[RPBE//rev-vdW-DF2] Mo₃Si (trimolybdenum silicide) (Pm3̄n), (110) face, outer planes as cut: Si2/Mo2/Mo2/Mo2 at depths of 0.0/0.9/1.7/2.6 Å (remark: not checked against measurements): electron work function = 4.47 eV
[CCSD(T)//ωB97X-D3(BJ)] gaseous CH2BrI, name: bromoiodomethane: ionisation energy (vertical) = 9.62 eV
[DD-PBE0 + transition-state theory with r2SCAN prefactors] interstitial H₂ molecule in InGaZnO₄ (amorphous), mean over sites beside voids (remark: a learned potential made the glass; not checked against measurements): decimal logarithm of the lowest-barrier H₂ hopping rate per second at 100 °C, charge 0 = -0.7, decimal logarithm of the lowest-barrier H₂ hopping rate per second at 250 °C, charge 0 = 3.1, decimal logarithm of the lowest-barrier H₂ hopping rate per second at 400 °C, charge 0 = 5.1
[HSE06 + Boltzmann transport with a constant mean free path] BaPdSi (P213), r2SCAN structure (remark: the same calculation in r2SCAN missed its lab check): apparent carrier concentration from the magnitude of the mean Hall coefficient at 295 K = 0.403 ×10²² cm⁻³, μH/λ at 295 K (mean free path λ in nm) = 3.35 cm2/V·s
[HSE06-D3(BJ)//r2SCAN+rVV10] non-crystalline SiO₂ with 4.1 surface OH groups per square nanometer, bis(2,4-dimethylpentadienyl)ruthenium adsorbed on a full inhibitor layer of acetic acid (bound by AcOH + OH* → C2H3O2* + H2O; 3.4 per nm²), less one molecule per cell,, 1.45 nm² cell (remark: not checked against measurements; one patch of a glass that a learned potential made; the slab has a lower form): molecular ΔE_ads (negative for binding) = -0.87 eV
[HSE06] Au adatom defect on a suspended 1T-SnS₂ monolayer (remark: depends on the cell's size; a charge is only barely stable; such values missed their lab check): (0/−) CTL above the VBM = 2.48 eV, (0/−) CTL below the CBM = 0.05 eV, charge-state transition energy E(0/-1) on the absolute vacuum scale = -4.96 eV
[r2SCAN+rVV10] Pt on free-standing pristine graphene under +4% biaxial strain (tensile), at the transition state for passing through: vertical distance from the sheet midplane = 0.26 Å, Pt Bader charge = 0.49 e, site-projected moment of Pt (Hirshfeld scheme) = 0.00 μB, total magnetisation = 0 μB, d_min(Pt–C) = 1.96 Å, energy penalty for distorting the sheet = 12.49 eV
[RPBE//r2SCAN+rVV10] initially bare amorphous Al2O3, after replacing 2.7 O per nm² by 2 Cl each, 1.11 nm² cell (remark: a rebuilt layer, which a real surface needn't reach; one patch of a glass that a learned potential made): shift of the vacuum level from the unmodified surface, relative to the potential deep in the slab = 0.75 eV
[HSE06-D3(BJ)//r2SCAN+rVV10] amorphous Si₂N₂O surface with 1.7 NH₂/nm², 3.4 OH/nm² and 3.4 NH/nm², etch step (*NH)(*O)SiF2 + HF(g) + HF(g) → (*O)SiF3···*NH2 + HF(g) (HF adding across the Si-N back bond, with a second HF as the proton's relay; once the site has reacted with 1 HF), at the Si that starts bonded to F at 1.58, F at 1.60, O at 1.62 and N at 1.68 Å, 1.18 nm² cell (remark: its edge-sharing tetrahedra may be unusually reactive; one patch of a glass that a learned potential made; one site of one small amorphous model; the surface is metastable, as it has a lower form): computed electronic gap of the thin product slab (surface states included, no gas-phase products present) = 5.24 eV, highest occupied eigenvalue of the reacted slab, referenced to the vacuum level, with no gas-phase products present = -6.66 eV, lowest unoccupied energy level of the slab relative to vacuum after the reaction step and removal of any gaseous product = -1.43 eV
[r2SCAN+rVV10] H-terminated 4H-SiC(0001) (one H per surface Si atom), band of the skeletal bend at Mo bonded to Cl, two O and Si (mixed with the Mo-Cl stretch of Cl bonded to Mo; one mode per cell) at the reacting site after the step Si-H* + MoO2Cl2 → Si-MoO2Cl* + HCl, 1.0 nm² cell (remark: not checked against measurements; the product may have lower forms): IIR per cell (E ⊥ surface) = 4.0 km/mol
[transition-state theory on PBEsol] single Ru adatom at a type-A step edge (square microfacet) of Ru(0001) with every third edge atom replaced by Ti (remark: the same calculation in r2SCAN+rVV10 missed its lab check on barriers; the adatom is metastable, as it's lower once it enters or rearranges the surface; the added element's arrangement is assumed): k_terrace per path for hopping (T = 25 °C) = 0.53 s⁻¹, k_terrace per path for hopping (T = 100 °C) = 200 s⁻¹, k_terrace per path for hopping (T = 250 °C) = 170000 s⁻¹, k_terrace per path for hopping (T = 400 °C) = 7.1e+06 s⁻¹
[one-shot HSE06 on r2SCAN+rVV10 orbitals and geometries] a free-standing (101) film of 5 cation layers cut from tetragonal (P42/nmc) Hf0.5Zr0.5O2, indexed on a 3.6 × 3.6 × 5.2 Å cell, Hf and Zr in alternate planes, in-plane lattice relaxed, with areas as cut, bare (remark: not checked against measurements; the k-mesh can miss a band edge): ionisation energy on the higher-vacuum-level side = 8.20 eV, ionization energy of the surface with the lower vacuum level = 8.06 eV, χ (face with higher E_vac) = 2.50 eV, electron affinity (E_vac − EC), lower-E_vac surface = 2.36 eV, computed bandgap energy (counting any surface states) = 5.71 eV